Simulation summary

| crystal | symmetry | system | method | remark | result |
|---|---|---|---|---|---|
| NbSe5 | - | isolated sheet | PBEsol | - | lattice constant a 3.460 Å; lattice constant b 12.43 Å; height between the outermost atoms 4.646 Å |
| Y3NiIn3Si2 | P31m | - | r2SCAN | - | lattice constant a 7.200 Å; lattice constant c 4.224 Å |
| InGaAlP3 (010) | Cc | 17.8 Å thick | HSE06 | - | electron affinity 3.9 eV |
| Pb2OF2 | P4_2/nmc | - | SCAN+rVV10 | doubtful: it includes the strain energy of another functional's geometry | energy of formation -2.0 eV per atom |
| Mg2PdAu3Zn10 | Cm | - | HSE06 | - | density of states within about 0.4 eV of the Fermi level 0.254 states/eV per atom |
| MgHg2ZnTe4 | R3m | - | PBEsol | - | energy of formation -0.4 eV per atom |
| K4MgCdSn2 | P-6m2 | (11-20) surface, 7.8 Å film | r2SCAN+rVV10 | doubtful: it includes the strain energy of another functional's geometry | surface energy 0.4 J/m² |
| BaSrTlInI6 | R3 | - | LDA | - | volume 45 Å³ per atom |
| CaBiO2I (100) | I4mm | 9.9 Å thick | r2SCAN | - | surface energy 0.8 J/m² |
| Na3HoCl6 | P2_1/c | - | HSE06 | - | largest spin moment on one atom 3.980 μB |
| Fe2Pd12ZnHg | I4/mmm | - | r2SCAN-L | - | net moment 0.6 μB per atom |
| ScTl2InBr6 | R3 | substitutional Cl on the Br site (site 2 of 2), 1 of 18 replaced | PBEsol | - | calculated widest gap near the Fermi level 2.173 eV; calculated gap between filled and empty levels 2.173 eV |
| ScGa3Al2N6 | P-4m2 | - | HSEsol | - | calculated widest gap near the Fermi level 3.591 eV; calculated gap between filled and empty levels 3.591 eV |
| Zr4PtCu | P4/mmm | Au substituting for Pt, 1 in 4 | r2SCAN | - | substitution energy 1.0 eV |
| nickel tungstate (010) | P2_1/c | 7.0 Å thick | vdW-DF-cx | - | ionization potential 6.5 eV |
| ZrRhAs (010) | Pnma | 5.9 Å thick | MS-B86bl | - | density of states within about 0.2 eV of the Fermi level 0.587 states/eV per atom |
| SnPtO4 | P2/m | neutral O vacancy (next to 2 Pt and 1 Sn), 24-atom cell | SOGGA | - | calculated widest gap near the Fermi level 0.331 eV; calculated gap between filled and empty levels 0.331 eV |
| ZrTi2Sn2Se10 | - | neutral Se vacancy defect (next to 1 Sn and 2 Ti) in a sheet, cell size N_atoms = 30 | HSE06 | doubtful: the run may have ended in a false, metastable or unconverged electronic or spin state | work function 5.2 eV |
| LaCuCoP2 (100) | I-4m2 | 3.9 Å thick | BLYP | - | calculated band gap 0.0 eV |
| Heusler MnRu2Ga | Fm-3m | Pb substituting for Ga, 1 in 8 | PBEsol | not the ground state | density of states within about 0.4 eV of the Fermi level 0.490 states/eV per atom; spin polarisation near the Fermi level 64.50 %; net spin moment of the cell 17.97 μB; largest spin moment on one atom 2.629 μB |
| YPd2Zn4 (100) | P4_2/mnm | 3.7 Å thick | HSE06 | doubtful | density of states within about 0.2 eV of the Fermi level 0.492 states/eV per atom |
| Zr3CoGe2 (001) | Pnma | 15.6 Å thick | PBEsol | - | work function 4.1 eV |
| CoPt2 (110) | I4/mmm | 3.8 Å thick | LDA+SOC | - | net moment 0.9 μB per atom |
| Na3LaCl6 (11-20) | R-3 | 7.0 Å thick | HISS | - | calculated smallest direct gap 6.868 eV |
| ZrCr2Al4 | I4/mmm | - | SevenNet-l3i5 (machine-learned potential) | - | volume 15 Å³ per atom |
| BaAgGaGe2 | I-4m2 | Zn substituting for Ga, 1 in 5 | PBEsol | - | density of states within about 0.4 eV of the Fermi level 0.278 states/eV per atom |
| CsRbTlBi | - | (010)-oriented film, around 9 Å in thickness, indices relative to the ordered structure's axes, outermost Rb exchanged for K | r2SCAN | - | ionization potential 2.1 eV |
| Sr4Pd4Au4As4Bi3Sb | I4mm | - | rVV10 | - | calculated band gap 0.0 eV |
| CrPd8 (110) | I4/mmm | 11.6 Å thick | r2SCAN | not the ground state | density of states within about 0.2 eV of the Fermi level 1.399 states/eV per atom; spin polarisation near the Fermi level 38.83 %; largest spin moment on one atom 3.226 μB |
| Sc2TiZn3 (101) | P4/mmm | 12.3 Å thick | HSE06 | - | density of states within about 0.2 eV of the Fermi level 0.704 states/eV per atom |
| BeZn3Te4 | P-43m | - | r2SCAN | - | energy of formation -0.5 eV per atom |
| BaSr3O8 | Immm | - | PBEsol | - | energy of formation -2.0 eV per atom |